BaPt4Si4(100) slab (space group No. 87), 16.9-Å-thick slab by DFT (PBEsol) => work function 4.27 eV
SrZnGa(11-20) slab (space group No. 194), 9.1-Å-thick slab by r2SCAN meta-GGA => work function 3.38 eV